First-principles data

Crystal; Case; Theory; Distance between the closest pair of silicon and fluorine atoms [angstrom]; Distance between the closest pair of silicon and carbon atoms [angstrom]; R_Si–N [angstrom]
gaseous SiF3(dmp)⁺; doublet, rearranged, cation of: (3-dimethylaminopropyl)trifluorosilane; ωB97X-D3(BJ); 1.567; 1.841; 3.450